DFT results

According to a collision-limit estimate on PBE0-D3(BJ) with Lindemann falloff, the gas-phase reaction AlH2(EtCp) → AlH2 + EtCp (remark: not checked against measurements) has a log10 of an upper bound on the rate constant in s⁻¹ (300 °C, in 100 Pa of N2) of -11.0.
At the a collision-limit estimate on ωB97M(2)//PBE0-D3(BJ) with Lindemann falloff level, the gas-phase reaction Si(CH3)3(OH) → Si(CH3)2(OH) + CH3 (remark: not checked against measurements) shows a log10 of an upper bound on the rate constant in s⁻¹ (300 °C, in 100 Pa of N2) of -17.4.
According to a collision-limit estimate on CCSD(T)//PBE0-D3(BJ) with Lindemann falloff, the gas-phase reaction NbH3Cp2 → NbHCp2 + H2 (remark: not checked against measurements; the products need a change of spin) has a log10 of an upper bound on the rate constant in s⁻¹ (300 °C, in 100 Pa of N2) of 6.4.
At the a collision-limit estimate on ωB97M-V//PBE0-D3(BJ) with Lindemann falloff level, the gas-phase reaction SiH3OCH(CH3)2 → SiH2OCH(CH3)2 + H (remark: not checked against measurements) shows a log10 of an upper bound on the rate constant in s⁻¹ (300 °C, in 100 Pa of N2) of -18.5.
According to a collision-limit estimate on CCSD(T)//PBE0-D3(BJ) with Lindemann falloff, the gas-phase reaction CH3CH(CH3)NH2 → CH3CHNH2 + CH3 (remark: not checked against measurements) has a log10 of an upper bound on the rate constant in s⁻¹ (300 °C, in 100 Pa of N2) of -12.0.
At the a collision-limit estimate on ωB97M-V//PBE0-D3(BJ) with Lindemann falloff level, the gas-phase reaction Al(Me-amd)(C2H5)2 → Al(C2H5)2 + Me-amd (Me-amd: N,N'-dimethylacetamidinate) (remark: not checked against measurements) shows a log10 of an upper bound on the rate constant in s⁻¹ (300 °C, in 100 Pa of N2) of -26.0.
According to a collision-limit estimate on r²SCAN-D4//PBE0-D3(BJ) with Lindemann falloff, the gas-phase reaction WOI → WI + O (remark: not checked against measurements) has a log10 of an upper bound on the rate constant in s⁻¹ (300 °C, in 100 Pa of N2) of -55.5.
At the a collision-limit estimate on CCSD(T)//PBE0-D3(BJ) with Lindemann falloff level, the gas-phase reaction Al(CH3CH(CH2)CH3)2I → Al(CH3CH(CH2)CH3)2 + I (remark: not checked against measurements) shows a log10 of an upper bound on the rate constant in s⁻¹ (300 °C, in 100 Pa of N2) of -16.9.
At the a collision-limit estimate on ωB97M-V//PBE0-D3(BJ) with Lindemann falloff level, the gas-phase reaction Al(Me-amd)(CH3)2 → Al(CH3)2 + Me-amd (Me-amd: N,N'-dimethylacetamidinate) (remark: not checked against measurements) shows a log10 of an upper bound on the rate constant in s⁻¹ (300 °C, in 100 Pa of N2) of -26.3.
According to a collision-limit estimate on PBE0-D3(BJ) with Lindemann falloff, the gas-phase reaction Ir(MeCp)(chd) → Ir(MeCp) + chd (chd: 1,3-cyclohexadiene) (remark: not checked against measurements; the products need a change of spin) has a log10 of an upper bound on the rate constant in s⁻¹ (300 °C, in 100 Pa of N2) of -21.2.
According to a collision-limit estimate on ωB97M-V//PBE0-D3(BJ) with Lindemann falloff, the gas-phase reaction Al(C2H5)2Cp → Al(C2H5)Cp + C2H5 (remark: not checked against measurements) has a log10 of an upper bound on the rate constant in s⁻¹ (300 °C, in 100 Pa of N2) of -8.1.
According to a collision-limit estimate on ωB97M-V//PBE0-D3(BJ) with Lindemann falloff, the gas-phase reaction Al(CH3CH(CH2)CH3)2(EtCp) → Al(CH3CH(CH2)CH3)2 + EtCp (remark: not checked against measurements) has a log10 of an upper bound on the rate constant in s⁻¹ (300 °C, in 100 Pa of N2) of -10.9.